Calculated properties

| Crystal | Symmetry | Method | Remark | DFT-RPBE energy of side-by-side N2 dissociation products [eV] |
|---|---|---|---|---|
| ZnNi8Si2(51-1) surface | C2/m | RPBE | on (51−1), next to Ni and Zn | 0.56 |
| Pt3W5(221) surface | Cmmm | RPBE | on (221), next to Pt and W | -1.86 |
| NiTaSi(210) surface | Pnma | RPBE | on (210), next to Ni, Si and Ta | -0.55 |
| GaFeCo2(110) surface | Fm-3m | RPBE | on (110), next to Co, Fe and Ga | 0.25 |
| TiHf3C4(100) surface | Pm-3m | RPBE | on the HfTiC2 side of (100), next to C, Hf and Ti | -0.19 |